First-principles data

Task: estimate the DFT-r2SCAN result for tin at the coincidence-lattice interface of molybdenum (110) with the tantalum-terminated (0001) face of WC-type TaN (one solute atom per 1.05 nm², matched at 15:14 surface cells, rotated by 0.4°, TaN strained by 1.4% and -0.7%) (remark: this method missed its lab check; an idealized interface, with no sites tried inside the TaN; the host has moments that may be an artifact).
Answer: ΔW_sep per solute atom (Rice-Wang), solute on the TaN fracture surface, negative for embrittlement -1.40 eV and segregation-induced change in W_sep per unit area (solute staying on the TaN fracture surface) -0.21 J m-2

Task: estimate the DFT-PBEsol result for Mo Σ7 (321)[-111] symmetric tilt GB (bcc) containing As (one solute atom per 0.93 nm²) (remark: only its sign in r2SCAN was checked against measurements).
Answer: solute-induced change in the work of separation per solute atom in the Rice-Wang model, lowest-energy site on either fracture surface (negative = embrittling) -1.64 eV

Q: What does DFT-PBEsol give for substitutional Mo on the Ni sublattice at the NiAl(110)/bcc Ta(110) coincidence interface (one solute atom per 0.70 nm², matched at 2:3 surface cells, rotated by 0°, Ta strained by 0.1% and 0.1%) (remark: the same calculation in r2SCAN missed its lab check; an idealized interface, with no sites tried inside the Ta; the conductor would break within itself first)?
A: The effect of solute on work of separation, per solute atom, Rice-Wang (positive = cohesion-enhancing, negative = embrittling), Ta-side fracture surface carrying the solute is 1.37 eV.

Task: estimate the RPBE result for chromium at the Σ3 (112)[1-10] symmetric tilt grain boundary in fcc rhodium (one solute atom per 0.71 nm²) (remark: only its sign in r2SCAN was checked against measurements).
Answer: solute-induced change in the work of separation per solute atom in the Rice-Wang model, lowest-energy site on either fracture surface (negative = embrittling) -0.22 eV

Q: What does DFT-PBEsol give for Cu substituting for Mo at the coincidence interface of tetragonal MoSi2(110) with Ti(0001) (one solute atom per 0.71 nm², matched at 4:9 surface cells, rotated by 0.1°, Ti strained by 2.8% and 2.5%) (remark: the same calculation in r2SCAN missed its lab check; an idealized interface, with no sites tried inside the Ti; the conductor would break within itself first)?
A: The effect of solute on work of separation, per solute atom, Rice-Wang (positive = cohesion-enhancing, negative = embrittling), Ti-side fracture surface carrying the solute is 1.08 eV.

Q: What does DFT-PBEsol give for Co on the Ti site at the (113) twin boundary in C54 TiSi2 (one solute atom per 0.72 nm², with a the shortest axis and c the longest) (remark: not checked against measurements; the fracture surfaces are metastable)?
A: The solute-induced change in the work of separation per solute atom in the Rice-Wang model, lowest-energy site on either fracture surface (negative = embrittling) is -0.03 eV.

Q: What does RPBE give for Co at the Rh(111)/Ti(0001) coincidence interface (one solute atom per 1.00 nm², matched at 16:13 surface cells, rotated by 13.9°, Ti strained by 1.6% and 1.6%) (remark: the same calculation in r2SCAN missed its lab check; an idealized interface, with no sites tried inside the Ti; a lower structure may exist; the conductor would break within itself first)?
A: The effect of solute on work of separation, per solute atom, Rice-Wang (positive = cohesion-enhancing, negative = embrittling), Rh-side fracture surface carrying the solute is -0.12 eV.

Task: estimate the r2SCAN+rVV10 result for P at the coincidence interface between Cu(111) and bilayer graphene (one solute atom per 0.66 nm², matched at 12:13 surface cells, rotated by 16.1°, graphene strained by -1.5% and -1.5%) (remark: the same calculation in r2SCAN missed its lab check; an idealized interface, with no sites tried inside the graphene).
Answer: effect of solute on work of separation, per solute atom, Rice-Wang (positive = cohesion-enhancing, negative = embrittling), Cu-side fracture surface carrying the solute -0.03 eV and areal change in interface separation energy caused by the solute, solute left on the Cu surface -0.01 J m-2

Q: What does DFT-r2SCAN give for an B interstitial at the Σ3(112)[1-10] symmetric tilt boundary in CaF2-type CoSi2 (one solute atom per 1.04 nm²) (remark: not checked against measurements; it's nearly two separate defects in one place; the fracture surfaces are metastable; the host has moments that may be an artifact)?
A: The Rice-Wang change in work of separation per solute atom, solute left in its as-cleaved position (negative if embrittling) is 0.38 eV, the W_sep(segregated) − W_sep(clean), as-cleaved solute position is 0.06 J m-2 and the free-surface segregation energy from its most stable form, which pushes one Co off its site into an interstice, in bulk CoSi2 (negative if bound) (solute left where the cleavage finds it) is 0.17 eV.

Q: What does DFT-r2SCAN give for Ru segregant at the Al-terminated Ir(111)/α-Al2O3(0001) coincidence interface (one solute atom per 0.77 nm², matched at 3:1 surface cells, rotated by 30°, Al2O3 strained by -1.1% and -1.1%) (remark: this method missed its lab check; an idealized interface, with no sites tried inside the Al2O3; the cell's two interfaces act on each other across the thin layer)?
A: The effect of solute on work of separation, per solute atom, Rice-Wang (positive = cohesion-enhancing, negative = embrittling), Ir-side fracture surface carrying the solute is 0.02 eV and the areal change in interface separation energy caused by the solute, solute left on the Ir surface is 0.00 J m-2.

Q: What does DFT-r2SCAN give for Na at the coincidence-site interface joining Mo(001) to TiN(001) (one solute atom per 0.79 nm², matched at 8:9 surface cells, rotated by 45°, TiN strained by -0.7% and -0.7%) (remark: this method missed its lab check; an idealized interface, with no sites tried inside the TiN)?
A: The ΔW_sep per solute atom (Rice-Wang), solute on the TiN fracture surface, negative for embrittlement is -0.91 eV and the segregation-induced change in W_sep per unit area (solute staying on the TiN fracture surface) is -0.18 J m-2.

Q: What does RPBE give for Al at the Mo(110)/Ti(0001) coincidence interface (one solute atom per 1.05 nm², matched at 15:14 surface cells, rotated by 0.4°, Ti strained by 1.4% and -0.6%) (remark: the same calculation in r2SCAN missed its lab check; an idealized interface, with no sites tried inside the Ti; the partner has distorted; a lower, rearranged form isn't counted; may depend strongly on the coverage; the host has moments that may be an artifact)?
A: The effect of solute on work of separation, per solute atom, Rice-Wang (positive = cohesion-enhancing, negative = embrittling), Ti-side fracture surface carrying the solute is 0.91 eV.

Task: estimate the RPBE result for B segregated to the coincidence interface between Ir(111) and TiN(001) (one solute atom per 1.02 nm², matched at 16:11 surface cells, rotated by 4.3°, TiN strained by 3.6% and 0.3%) (remark: the same calculation in r2SCAN missed its lab check; an idealized interface, with no sites tried inside the TiN).
Answer: effect of solute on work of separation, per solute atom, Rice-Wang (positive = cohesion-enhancing, negative = embrittling), Ir-side fracture surface carrying the solute 1.17 eV

Q: What does DFT-r2SCAN give for W substituting for Co at the coincidence interface of Si-terminated CoSi2(111) with Ta-terminated WC-type TaN(0001) (one solute atom per 0.86 nm², matched at 7:12 surface cells, rotated by 10.9°, TaN strained by -2.2% and -2.2%) (remark: this method missed its lab check; an idealized interface, with no sites tried inside the TaN; the conductor would break within itself first)?
A: The ΔW_sep per solute atom (Rice-Wang), solute on the TaN fracture surface, negative for embrittlement is 2.42 eV and the segregation-induced change in W_sep per unit area (solute staying on the TaN fracture surface) is 0.45 J m-2.

Q: What does RPBE give for Ga at the Cu(111)‖3C-SiC(111) coincidence interface, SiC being Si-terminated (one solute atom per 0.72 nm², matched at 13:9 surface cells, rotated by 13.9°, SiC strained by -1.4% and -1.4%) (remark: the same calculation in r2SCAN missed its lab check; an idealized interface, with no sites tried inside the SiC; the conductor would break within itself first)?
A: The effect of solute on work of separation, per solute atom, Rice-Wang (positive = cohesion-enhancing, negative = embrittling), Cu-side fracture surface carrying the solute is -0.30 eV.

Task: estimate the DFT-PBEsol result for Cl segregated at the Σ5 (210)[001] symmetric tilt grain boundary in fcc Au (one solute atom per 0.76 nm²) (remark: only its sign in r2SCAN was checked against measurements).
Answer: solute-induced change in the work of separation per solute atom in the Rice-Wang model, lowest-energy site on either fracture surface (negative = embrittling) -1.88 eV

Task: estimate the RPBE result for Ta substituting for Ti at the coherent interface of C54 TiSi2(001) with O-terminated α-quartz SiO2(0001) (one solute atom per 0.59 nm², matched at 1:1 surface cells, rotated by 0.1°, SiO2 strained by -2.9% and -3.4%, with a the shortest axis and c the longest) (remark: the same calculation in r2SCAN missed its lab check; an idealized interface, with no sites tried inside the SiO2; the conductor would break within itself first; the fracture surfaces are metastable; the bare oxygen-rich face may have a lower form).
Answer: ΔW_sep per solute atom (Rice-Wang), solute on the TiSi2 fracture surface, negative for embrittlement -0.04 eV

Task: estimate the DFT-PBEsol result for O in an interstitial site at the Si-terminated 3C-SiC(111)/Si-terminated CoSi2(111) coincidence boundary (one solute atom per 1.10 nm², matched at 9:13 surface cells, rotated by 13.9°, SiC strained by 1.5% and 1.5%) (remark: the same calculation in r2SCAN missed its lab check; an idealized interface, with no sites tried inside the SiC).
Answer: ΔW_sep per solute atom (Rice-Wang), solute on the CoSi2 fracture surface, negative for embrittlement 0.20 eV